DFT results

crystal, symmetry, functional, magnetic moment per atom [μB/atom]
trigonal In3ScCu6Lu2O12, "P-31m, trigonal", r²SCAN+U, 0.00
tetragonal Ga2MgGeP4, "I-42m, tetragonal", HSE06, 0.00
KNb(BO3)2, R-3, r²SCAN, 0.00
monoclinic GaInTeSe4, "Cc, monoclinic", r²SCAN, 0.00